Simulation summary

Q: What does optPBE-vdW give for the (110) facet of tetragonal Ag7 Cu3 in P4mm (8.0 Å film)?
A: The vacuum work function is 4.5 eV.

Q: What does r²SCAN+SOC give for hexagonal Cu2 Ga1 Zr1 in P6₃/mmc?
A: The average DOS within approximately ±0.4 eV of the Fermi level is 0.408 states/eV per atom.

Task: estimate the HSE result for the neutral point defect Fe_{Ti} in trigonal Al3 Fe1 Si2 Ti3 in P31m (27-atom cell) (remark: doubtful).
Answer: total spin magnetic moment of the cell 2.475 μB

Task: estimate the r²SCAN result for the point defect Ge_{Si} (next to 5 Ni and 4 Pt) in tetragonal Ni3 Pt1 Si2 in P4mm (1 in 8).
Answer: lattice constant a 3.497 Å, c-axis length 5.951 Å, avg. dopant–NN distance (9 neighbors) 2.477 Å and relative variation of the volume per atom 1.010 %

Experimentally, undoped AlN (2H, P63mc) has a band gap of 6.2 eV (direct).
Q: What does HLE16 give for the point defect Ag_{Al} in wurtzite AlN in P6₃mc (1 in 36)?
A: The calculated max. energy gap near E_F is 3.493 eV and the calculated energy gap between occupied and unoccupied states is 0.000 eV.

Task: estimate the LDA result for the (110) facet of tetragonal Cu2 Mo1 Ni1 in P4mm (5.5 Å film).
Answer: vacuum work function 4.8 eV

Q: What does HSE give for the (11-20) facet of rhombohedral Bi1 In1 Se2 in R3m (8.4 Å film)?
A: The CBM depth below vacuum is 3.2 eV.

Task: estimate the HISS result for the (010) facet of orthorhombic Ag2 Se1 Si1 Te2 in Cmc2₁ (7.4 Å film).
Answer: calculated E_g (direct) 2.300 eV

Q: What does GGA-PBEsol give for the neutral point defect Baᵢ in hexagonal Ba1 P1 Pd1 in P-6m2 (24-atom cell, from the pure elements)?
A: The formation enthalpy is 2.4 eV.

Task: estimate the GAM result for Au5Zn2 in C2/c.
Answer: average DOS within approximately ±0.4 eV of the Fermi level 0.252 states/eV per atom

Task: estimate the r²SCAN result for Sb substituting for Co in Co2HfSi2 in I4/mmm (1 in 10).
Answer: average DOS within approximately ±0.4 eV of the Fermi level 0.511 states/eV per atom

Q: What does r²SCAN+D3(BJ) give for rhombohedral Bi3 S4 in R-3m?
A: The lattice constant a is 4.186 Å, the c-axis length is 36.20 Å, the mass per unit volume is 6.848 g/cm3, the mean distance to the closest neighbouring atom is 2.781 Å and the average interlayer spacing is 12.07 Å.

Task: estimate the PET-OMAD-S (machine-learned potential) result for the (100) surface of ScPd4Au in Cmmm (8.0 Å film).
Answer: surface energy σ 1.7 J m-2

Q: What does rev-vdW-DF2 give for orthorhombic Si7 Sn5 in Pmm2?
A: The calculated energy gap between occupied and unoccupied states is 0.000 eV.

Task: estimate the BEEF-vdW result for the (110) surface of Ti3TaNb in C2/m (9.6 Å film).
Answer: vacuum work function 3.9 eV

Task: estimate the BEEF-vdW result for LaPtSi in Fdd2.
Answer: average DOS within approximately ±0.4 eV of the Fermi level 0.665 states/eV per atom

Q: What does HSE give for monoclinic N3 Sr2 V1 in C2/c?
A: The separation of the closest pair of atoms is 1.746 Å.

Task: estimate the PET-OMAD-S (machine-learned potential) result for trigonal La2 Pt6 Zn1 in P-3m1.
Answer: C44 18.15 GPa, Poisson's ratio (Hill) 0.384, isotropic aggregate V_P 3.620 km/s, polycrystalline shear wave velocity 1.570 km/s and Debye temperature from elastic wave velocities 199.2 K

Task: estimate the r²SCAN result for a neutral Ga-on-Al antisite (3-fold site) in Ga5Al2N5P2 in P1 (28-atom cell, from the pure elements).
Answer: formation enthalpy 1.5 eV

Q: What does HSE give for tetragonal Ag1 Hg2 In1 S4 in I-42m?
A: The calculated max. energy gap near E_F is 0.893 eV and the calculated energy gap between occupied and unoccupied states is 0.893 eV.

Q: What does LDA give for tetragonal Ir1 Sb1 Zr1 in P-42m?
A: The heat of formation is -0.7 eV/atom.

Task: estimate the HSE result for the neutral point defect Neᵢ in monoclinic Hf1 La2 Pt2 Zr1 in C2/c (24-atom cell).
Answer: average DOS within approximately ±0.4 eV of the Fermi level 0.677 states/eV per atom

Q: What does HSE give for monoclinic Mo1 N6 Sc5 in C2/m?
A: The average DOS within approximately ±0.4 eV of the Fermi level is 0.319 states/eV per atom.

Q: What does OFR2 give for the neutral point defect V_{C} (next to 4 Nb and 2 Ti) in triclinic C6 Nb4 Ta1 Ti1 in P1 (36-atom cell, from the pure elements) (remark: doubtful: it includes the strain energy of another functional's geometry)?
A: The formation enthalpy is 0.6 eV.

Q: What does PET-OMAD-S (machine-learned potential) give for the (110) surface of Ga2NP in Pmc21 (15.2 Å film)?
A: The surface energy σ is 0.7 J m-2.

Task: estimate the r²SCAN result for the (11-20) facet of trigonal C3 Si2 Ti1 in P3m1 (6.3 Å film).
Answer: E_vac − E_VBM 4.7 eV

Task: estimate the rev-vdW-DF2 result for a freestanding sheet of orthorhombic Br6 Sr1 Th1 in Pmma (1 layer).
Answer: E_vac − E_VBM 6.8 eV

Q: What does HSE give for Ga4Al3P3Sb4 in R3m?
A: The calculated max. energy gap near E_F is 0.274 eV and the calculated energy gap between occupied and unoccupied states is 0.274 eV.

Q: What does r²SCAN give for the point defect K_{Ba} in cubic Ba2 Fe1 La1 O6 in Fm-3m (1 in 8) (remark: not the ground state)?
A: The lattice constant a is 8.389 Å, the avg. dopant–NN distance (12 neighbors) is 3.035 Å and the relative variation of the volume per atom is -0.095 %.

Q: What does HISS give for the point defect Ni_{Au} in trigonal Au1 Mg3 in P31m (1 in 18)?
A: The average DOS within approximately ±0.4 eV of the Fermi level is 0.243 states/eV per atom.

Task: estimate the mBEEF result for CuNb2Sb3 in P-4m2.
Answer: V/N 19 Å³ per atom

Task: estimate the LDA result for orthorhombic Li4 O8 Se1 Te1 in P222₁ (remark: doubtful).
Answer: harmonic mean of the directional hole effective masses 3.449 mₑ